r²SCAN ΔSCF gives an In atom (with a share of the trapped electrons; neighbours O at 2.11, 2.12, 2.17 and 2.17 Å; nearest metal In at 2.94 Å; 1.87 Å from the defect) at an O vacancy (charge 0; the missing O was bonded to 2 In and 1 Ga; nearest metals In at 1.3 Å, In at 1.9 Å, Ga at 2.6 Å, Zn at 3.1 Å and In at 3.9 Å) in amorphous In-Ga-Zn oxide (In:Ga:Zn = 4:1:1) (remark: not checked against measurements; a learned potential made the glass) a core-level In 3d binding-energy shift (relative to its element's mean in the defect-free film) of -0.38 eV.

r²SCAN ΔSCF on r²SCAN+rVV10 geometries gives a C atom (bonded to 3 H and N; one of 6 alike) of intact adsorbed ZrCp(NMe2)3 on distorted cubic TaN(100) without adsorbates (coverage 0.65 × 10¹⁴ cm⁻²) (remark: not checked against measurements; the thin slab distorts; the surface is metastable, as it has a lower form; the slab is probably too thin, so it may be 0.4 eV off) a core-level C 1s binding-energy shift (relative to C bonded to 3 H and N in gaseous ZrCp(NMe2)3, after adding the adsorbate-free surface's work function) of -1.39 eV, an initial-state part of the C 1s shift (relative to C bonded to 3 H and N in gaseous ZrCp(NMe2)3, after adding the adsorbate-free surface's work function) of 0.95 eV and a final-state (screening) part of the C 1s shift (relative to C bonded to 3 H and N in gaseous ZrCp(NMe2)3, after adding the adsorbate-free surface's work function) of -2.34 eV.

LAK on r²SCAN geometries predicts that O-doped GaAlAs<sub>2</sub> (P-4m2, 1.4×10²¹ cm⁻³, 6.25% of As sites substituted) (ordered alloy, periodic array of neutral dopants, at the undoped r2SCAN lattice, site symmetry mm2, no spin-orbit coupling) (remark: not checked against measurements) has a calculated band gap of the undoped host of 1.808 eV.

optB88-vdW//rev-vdW-DF2 predicts that adsorbed CH<sub>2</sub>CHCHCH on Al-terminated Ni<sub>2</sub>Al<sub>3</sub>(10-11) (remark: the same calculation in rev-vdW-DF2 missed its lab check) has a formation energy (against CH4(g) and H2(g)) of 2.96 eV.